Simulation summary

GGA-PBEsol run on orthorhombic PdSi (#62), MnP structure with b < a < c, sheared on the (101) plane in the [010] direction, remaining stresses relaxed to zero (remark: the same calculation in r2SCAN missed its lab check) finished: ideal shear strength (first maximum of the true stress) = 10.5 GPa
RPBE run on cubic NiAl (#221), [001] shear on (110) at fixed hydrostatic p = 4 GPa, other σij relaxed, σ and ε taken with respect to the unsheared state at p (remark: not checked against measurements; in r2SCAN an instability sets in before the peak) finished: ideal shear strength (first maximum of the true stress) = 16.3 GPa, engineering shear strain γ at the ideal shear strength = 24.5 %
GGA-PBEsol run on orthorhombic Ni2Si (#62), Co2Si structure with b < a < c, sheared on the (010) plane in the [100] direction, remaining stresses relaxed to zero (remark: the same calculation in r2SCAN missed its lab check) finished: ideal shear strength (first maximum of the true stress) = 6.45 GPa
HSE06 on r2SCAN geometries run on BeSe (F-43m), in shear on (111) along [1-10], other stresses relaxed (remark: the same calculation in r2SCAN missed its lab check) finished: theoretical shear strength estimated at the r2SCAN peak-stress strain = 10.6 GPa
optB88-vdW run on HfS2 (P-3m1), 1T polytype, in shear on (0001) along [-1100], other stresses relaxed (remark: the same calculation in r2SCAN+rVV10 missed its lab check; the indices depend on the axes' setting, which may be turned 180° about c from the usual one) finished: ideal shear strength (first maximum of the true stress) = 0.86 GPa
RPBE run on tetragonal IrO2 (#136), rutile-type structure, shear on (110) along [001], other stresses relaxed (remark: the same calculation in r2SCAN missed its lab check; in r2SCAN an instability sets in before the peak) finished: ideal shear strength (first maximum of the true stress) = 25.8 GPa
r²SCAN run on Co (P63/mmc), under a constant hydrostatic tension of 2 GPa, in shear on (0001) along [1-100], other stresses relaxed, stress and strain counted from the hydrostatic state (remark: not checked against measurements; this functional wrongly puts hcp cobalt above fcc, which may make its peak early) finished: ideal shear strength (first maximum of the true stress) = 3.56 GPa, engineering shear strain γ at the ideal shear strength = 8.8 %
RPBE run on cubic PtAl2 (#225), fluorite-type structure, at 4 GPa hydrostatic pressure, shear on (001) along [110] with other stresses relaxed, stress and strain relative to the pressurized state (remark: not checked against measurements; in r2SCAN an instability sets in before the peak; the crystal gives way abruptly) finished: ideal shear strength (first maximum of the true stress) = 7.40 GPa, engineering shear strain γ at the ideal shear strength = 31.5 %
r²SCAN run on cubic BAs (#216), [11-2] shear on (111) at fixed hydrostatic p = 8 GPa, other σij relaxed, σ and ε taken with respect to the unsheared state at p (remark: not checked against measurements; another distortion may set in much earlier) finished: ideal shear strength (first maximum of the true stress) = 21.8 GPa, engineering shear strain γ at the ideal shear strength = 49 %
GGA-PBEsol run on Ge (#227), ordered B-for-Ge substitution (1 per 16 Ge sites), Ge15B (F-43m), uncharged cell, pure shear stress on (111) along [11-2], other stresses zero (remark: not checked against measurements; earlier instabilities weren't tested) finished: ideal shear strength (first maximum of the true stress) = 5.27 GPa, engineering shear strain γ at the ideal shear strength = 21 %, change in ideal shear strength relative to the pure host = 11.4 %
RPBE run on hexagonal CrSi2 (#180), C40-type structure, fully relaxed shear deformation in the (11-21)[1-100] system (remark: the same calculation in r2SCAN missed its lab check) finished: ideal shear strength (first maximum of the true stress) = 21.9 GPa
RPBE run on cubic CoAl (#221), under (123)[-1-11] shear, all other stress components relaxed (remark: the same calculation in r2SCAN missed its lab check) finished: ideal shear strength (first maximum of the true stress) = 11.3 GPa
RPBE run on Fe (Im-3m), in shear on (123) along [-1-11], other stresses relaxed (remark: the same calculation in PBEsol missed its lab check; functionals differ widely for this metal) finished: ideal shear strength (first maximum of the true stress) = 5.40 GPa
r²SCAN run on orthorhombic PtSi (#62), MnP structure with b < a < c, sheared on the (010) plane in the [100] direction, remaining stresses relaxed to zero (remark: this method missed its lab check; in r2SCAN the structure is unstable, or nearly so, even before it's strained; another distortion may set in much earlier; the structure may change to another form before the highest stress; earlier instabilities weren't tested; the crystal gives way abruptly) finished: ideal shear strength (first maximum of the true stress) = 7.83 GPa
r²SCAN run on cubic Au (#225), under (111)[1-10] shear, all other stress components relaxed (remark: this method missed its lab check; so low a stress is rough, and there may be a later peak) finished: ideal shear strength (first maximum of the true stress) = 0.64 GPa, ratio of ideal shear strength to shear modulus = 0.052
RPBE run on cubic SiC (#216), under (001)[100] shear, all other stress components relaxed (remark: the same calculation in r2SCAN missed its lab check; the crystal gives way abruptly) finished: ideal shear strength (first maximum of the true stress) = 59.4 GPa
RPBE run on NbN (Fm-3m), in shear on (110) along [001], other stresses relaxed (remark: the same calculation in r2SCAN missed its lab check; in r2SCAN the structure is unstable, or nearly so, even before it's strained; another distortion may set in much earlier; earlier instabilities weren't tested) finished: ideal shear strength (first maximum of the true stress) = 53.6 GPa
GGA-PBEsol run on Ru (Fm-3m), in shear on (111) along [1-10], other stresses relaxed (remark: the same calculation in r2SCAN missed its lab check; in r2SCAN an instability sets in before the peak) finished: ideal shear strength (first maximum of the true stress) = 27.4 GPa
RPBE run on cubic BeTe (#216), under (111)[11-2] shear, all other stress components relaxed (remark: the same calculation in r2SCAN missed its lab check; another distortion may set in much earlier) finished: ideal shear strength (first maximum of the true stress) = 6.57 GPa
GGA-PBEsol run on tetragonal TaAl3 (#139), D0₂₂ lattice at a fixed pressure of 4 GPa, sheared on the (001) plane along [010], other stress components relaxed, stress and strain referenced to the compressed state (remark: not checked against measurements; in r2SCAN an instability sets in before the peak) finished: ideal shear strength (first maximum of the true stress) = 19.8 GPa, engineering shear strain γ at the ideal shear strength = 28 %
r²SCAN run on cubic Mo3Si (#223), Cr3Si-type, (001)[010] shear, other stress components relaxed (remark: this method missed its lab check; in r2SCAN an instability sets in before the peak) finished: ideal shear strength (first maximum of the true stress) = 24.1 GPa, ratio of ideal shear strength to shear modulus = 0.202